Crystal; Space group; Method; Remark; Result
C42F28; P-1, no. 2; HSE06+D3; -; calculated band gap 2.04 eV
InNiZrLi; P4/nmm, no. 129; DFT-HSE06; doubtful: it includes the strain energy of another functional's geometry; ΔE vs. F-43m order 224.2 meV/atom